Calculated properties

At the DFT-PBE level, the (100) orthorhombic MoNbW surface in Fmm2, no. 42 (7.9 Å thick layer) shows an electronic DOS in a window of about ±0.2 eV centered on the Fermi energy of 0.998 states/eV per atom.